Simulation summary

formula & symmetry & system & method & remark & IP [eV] & measured \\
\hline
Zn2Hg3Te5(010) slab & Imm2, No. 44 & t_film = 11.2 Å & HSE12s & - & 5.49 & - \\
MoSSe & Pnnm, No. 58 & free-standing 2D crystal, 2-layer slab & MVS & - & 5.65 & - \\
VTe2H & R3m, No. 160 & free-standing 2D crystal, 1 layer thick & rVV10 & - & 5.03 & - \\
GaIn2P2Sb(010) slab & Cm, No. 8 & t_film = 6.3 Å & SCAN+rVV10 & - & 5.15 & - \\
BiSr2I & - & slab cut parallel to the (11-20) plane, slab thickness of about 10 Å, surface indexed in the ordered cell & HSE06 & - & 3.91 & - \\
ScBr2I & C2/m, No. 12 & free-standing 2D crystal, 2-layer slab & LDA & - & 6.78 & - \\
CdS & P42/mnm & (001) surface, 10.4 Å film & r2SCAN & - & 6.10 & CdS (phase not stated): ionisation energy = 7.26 eV (photothreshold) \\
PbInBa2P(010) slab & P2_1/m, No. 11 & t_film = 4.7 Å & HSE06 & doubtful: this k-mesh is coarse for a metal & 2.47 & - \\